DFT results

Formula & System & Functional & Remark & Result \\
\hline
hydroxylated monoclinic ZrO2(-111), with 4.5 bridging OH per nm² & etch step HF(g) → F (on 1 Zr) + H (on 1 O) (HF splitting its H-F bond, starting over Zr and O), 1.33 nm² cell & r2SCAN+rVV10 & not checked against measurements; other bonds change too & energy of the same dissociation (from the separated reactants to its lowest product found, which may be bonded otherwise than in the equation) -1.48 eV \\
fluorinated wurtzite ZnO(0001), with 5.6 bridging F per nm² & etch step *ZnF + HF(g) → *ZnF-F + H (on 1 O) (HF splitting its H-F bond), at a site with one O that starts bonded to Zn at 1.93, Zn at 1.93, Zn at 1.93 and Zn at 1.98 Å, 1.08 nm² cell & r2SCAN+rVV10 & not checked against measurements; other bonds change too; the polar slab has an unscreened field & energy of the same dissociation (from the separated reactants to its lowest product found, which may be bonded otherwise than in the equation) -1.01 eV \\
OH-terminated a-InGaZnO4, 6.9 OH/nm² & etch step HCl(g) → Cl (held as an anion, near the surface but with no covalent bond to it) + H (on 1 O) (HCl splitting its H-Cl bond, starting over Ga and O), 1.16 nm² cell & r2SCAN+rVV10 & not checked against measurements; one patch of a glass that a learned potential made; other bonds change too; the surface is metastable, as it has a lower form & reaction energy of the same dissociation from separated reactants to the lowest-energy product found (bonding may differ from the equation) -1.93 eV \\
pristine (101) facet of anatase TiO2 & etch step *TiF + HF(g) → *TiF-F + H (on 1 O) (HF splitting its H-F bond; once the site has reacted with 1 HF), 1.16 nm² cell & rev-vdW-DF2//r2SCAN+rVV10 & not checked against measurements; other bonds change too & reaction energy of the same dissociation from separated reactants to the lowest-energy product found (bonding may differ from the equation) -0.03 eV \\